Crystal	Symmetry	System	Theory	Result
tetragonal In4Sn2GaBi	P-4m2, No. 115	-	GAM	optical reflectance for 589 nm light 89.96 %; refractive index at 589 nm 1.173; k at 589 nm 6.483; refractive index at 193 nm 0.142; k at 193 nm 1.887
monoclinic FeCoAs4	P2/m, No. 10	Si(As) defect (next to 1 As, 2 Co and 1 Fe), 1 in 16	GGA-PBEsol	spin polarization P close to the Fermi level -6.14 %; net magnetic moment of the simulation cell (spin only) 0.548 μ_B; maximum spin magnetic moment on a single atom 0.199 μ_B